When the (101) surface of SrNi2Si2 [I4/mmm] (3.7 Å film) is calculated with HISS (remark: doubtful: it includes the strain energy of another functional's geometry), the surface energy σ is 1.18 J m-2.
We ran DFT (PBEsol) on the (1 1 0) face of IrRhAl2 [Fm-3m, cubic] (8.4 Å film) and found that its surface energy σ is 2.13 J m-2.
When the (110) surface of MnRh2Al [Fm-3m] (4.2 Å film) is calculated with DFT-LDA (remark: doubtful: it includes the strain energy of another functional's geometry), the surface energy σ is 2.61 J m-2.
We ran SevenNet-l3i5 (machine-learned potential) on the (1 0 1) face of Cr3B2 [P4/mbm, tetragonal] (8.9 Å film) and found that its surface energy σ is 4.36 J m-2.
When the (1 0 0) face of Cd2HgS3 [Cmc21, orthorhombic] (6.2 Å film) is calculated with Stillinger-Weber (force field), the surface energy σ is 0.92 J m-2.
We ran HSE06 hybrid DFT on the (1 1 0) face of double perovskite Ba2YOsO6 (5.9 Å film) (remark: not the ground state; doubtful: it includes the strain energy of another functional's geometry) and found that its surface energy σ is 1.41 J m-2.
When the (0 0 1) face of MgTi4O8 [F-43m, cubic] (12.6 Å film) is calculated with HISS (remark: doubtful: it includes the strain energy of another functional's geometry), the surface energy σ is 0.62 J m-2.
We ran HISS on the (10-10) face of Ba2SrAu6 [P6/mmm, hexagonal] (21.4 Å film) (remark: doubtful: it includes the strain energy of another functional's geometry) and found that its surface energy σ is 0.68 J m-2.